| Compound | Symmetry | Case | Method | Remark | Density of states within about 0.2 eV of the Fermi energy [states/eV per atom] |
|---|---|---|---|---|---|
| Ir₂RhAl₈ intermetallic | - | film, in (001) orientation,, thickness: approx. 11 Å, indexing: ordered cell, substitution: Ga for outermost Al | HSE06 | - | 0.169 |
| SrMgNiGa intermetallic | R3m | (112̄0) face, thickness t = 4.2 Å | r2SCAN | doubtful | 0.835 |
| Pd4As | P-421c | (101) surface, 7.6 Å film | WC | - | 0.618 |
| strontium aluminum germanide (Sr₃Al₂Ge₂) | Immm | (0 1 0) face, thickness t = 9.6 Å | HISS | - | 0.375 |
| Pd₂Au₂Bi intermetallic | P4/mbm | (1 0 0) face, thickness t = 14.5 Å | HSE06 | - | 0.311 |
| Ta₂RuPt intermetallic | C2/m | - | BEEF-vdW | - | 0.804 |
| Zr2Te | C2/m | (100) surface, 7.6 Å film | PBEsol | - | 1.161 |
| BaInAs | Pnma | (001) surface, 9.5 Å film | r2SCAN | - | 0.204 |